MgZn2CdSe4 grown cation-first on Ga3InAs4 that is strained by +0.8% was studied in VASP (LAK) (remark: positive if it keeps its carrier in the second material), where its ΔE_v equals 1.45 eV and its conduction-band offset ΔE_c equals -0.0341 eV.
the GaInPAs/Ge heterostructure containing Ga–Sn pairs (cation plane next to Ge, Ge strain +1%) was studied in VASP (LAK) (remark: positive if it keeps its carrier in the second material), where its ΔE_v equals 1.21 eV and its conduction-band offset ΔE_c equals -0.399 eV.